First-principles data

[ωB97M-V//r2SCAN+rVV10] amorphous HfO2 with 6.7 OH/nm², reaction O-H* + Hf(NMe2)4 → O-Hf(NMe2)3* + HNMe2 (Hf(NMe2)4 = tetrakis(dimethylamido)hafnium) at a full inhibitor layer of trichloro(propyl)silane (bound by Si(nPr)Cl3 + H* → SiC3H7Cl2* + HCl; 2.5 per nm²), less one molecule per cell,, 1.19 nm² cell (remark: not checked against measurements; a surface atom is drawn up, over an unknown barrier; from a constrained structure, not a true saddle; one patch of a glass that a learned potential made; the top may be a constrained point on the way into the layer): ETS − E(separated reactants) = 0.14 eV, ΔE‡ (from the adsorbed state) = 1.26 eV, change in transition-state energy due to the inhibitor (inhibited − uninhibited, most favorable site on each) = 2.27 eV
[TASK] interstitial-type H defect near the boundary of non-crystalline HfO2 on non-crystalline SiO2, 4.0 Å into the amorphous SiO2 from interface 2, bonded to 1 O at charge +1, bonded to 1 Si at charge -1 (remark: one site in one model; shallow levels aren't counted; includes a wider rearrangement of the stack; its depth differs with its charge): stable charge state at the VBM of amorphous HfO2 = 1 e, equilibrium charge state at EF = EC in a-HfO2 = -1 e
[ωB97M-V//ωB97X-D3(BJ)] gaseous MoO2F: ground-state spin multiplicity = 2
[r2SCAN+rVV10] vacancy of Se in free-standing monolayer WSe2 (2H) under 2% biaxial compression (remark: not checked against measurements): ΔHf (neutral, Δμ_Se = 0, bulk Se reference) = 2.45 eV, defect formation energy in the neutral charge state, W-rich limit = 1.66 eV, defect formation energy in the neutral charge state, Se-rich limit = 2.45 eV
[B2GP-PLYP-D3(BJ)//ωB97X-D3(BJ)] gaseous WH6, name: tungsten hexahydride (remark: not checked against measurements): vertical IE = 10.92 eV, adiabatic ionization energy (AIE) including structural rearrangement of the cation = 8.66 eV, VEA = 0.88 eV, EA_ad = 1.41 eV, negative-ion vertical detachment energy = 2.50 eV
[HSE06-D3(BJ)//r2SCAN+rVV10] otherwise hydrogen-covered, 2×1-reconstructed (001) surface of silicon, reaction F* + H* → HF(g) (recombinative desorption) at the two atoms of one dimer (Si-F and Si-H), 2.36 nm² cell (remark: its k-points omit Γ, so the gap may be too wide; the saddle may be that of another motion): theoretical thin-slab band gap including surface states at the transition state = 1.70 eV
[optB88-vdW//rev-vdW-DF2] an adlayer of OH on Si-terminated ZrSi2(021) (axes c < a < b), 0.92 nm² cell (remark: not checked against measurements; the surface itself rearranges): average formation energy per adsorbate at a coverage of 8.7 nm⁻², relative to gas-phase H2O and H2 = -1.26 eV
[r2SCAN+rVV10] α-cristobalite SiO2(101) with 4.9 single silanols per nm², band of the Si-O stretch of OH bonded to Hf and Si (mixed with the motion of the slab's own bonds; one mode per cell) at the reacting site before the step Hf-O-H* + ZrCl4 → Hf-O-ZrCl3* + HCl (earlier: HfCl4 binds at O-H and loses Cl as HCl, then H2O replaces the grafted group's Cl with OH, releasing HCl (three times)), 1.6 nm² cell (remark: not checked against measurements): IIR per cell (E ⊥ surface) = 24 km/mol